Simulation summary

RPBE run on hexagonal BN, O_{N}-O_{N} pair, at the measured lattice, charge 0, C1 symmetry, atom: the defect's O with the longer distance to its nearest B, with 2 B as neighbours finished: Einstein wavenumber ν̃_E in the stiffest direction with the remaining atoms held fixed = 934 cm^-1
RPBE at r2SCAN's lattice run on monoclinic ZrO2 (P21/c), point defect Li_{Zr}, charge -3, C1 symmetry, atom: the defect's Li, with 4 O as neighbours finished: Einstein wavenumber ν̃_E in the stiffest direction with the remaining atoms held fixed = 367 cm^-1
r2SCAN run on cubic Y2O3 (Ia-3), Al on Y's site next to N on O's site, charge 0, C1 symmetry, atom: the defect's N, with 1 Al, 3 Y and 3 O as neighbours finished: Einstein wavenumber ν̃_E in the stiffest direction with the remaining atoms held fixed = 511 cm^-1, Einstein-oscillator wavenumber ν̃_E for one atom vibrating along its second-stiffest axis in an otherwise rigid lattice = 348 cm^-1, ν̃_E (softest axis, all other atoms fixed) = 339 cm^-1
RPBE at r2SCAN's lattice run on α-Al2O3, point defect Al_{i}, charge -1, C1 symmetry, atom: the defect's Al, with 3 O and 2 Al as neighbours (remark: the structure may be metastable in r2SCAN) finished: Einstein wavenumber ν̃_E in the stiffest direction with the remaining atoms held fixed = 527 cm^-1
r2SCAN run on 4H-SiC, defect pair of substitutional vanadium on the silicon site and substitutional magnesium on the silicon site, 4H polytype, charge 0, Cs symmetry, atom: the defect's Mg, with 4 C as neighbours (remark: a nearby empty level may soften the modes too much) finished: Einstein wavenumber ν̃_E in the stiffest direction with the remaining atoms held fixed = 391 cm^-1, Einstein-oscillator wavenumber ν̃_E for one atom vibrating along its second-stiffest axis in an otherwise rigid lattice = 349 cm^-1, ν̃_E (softest axis, all other atoms fixed) = 332 cm^-1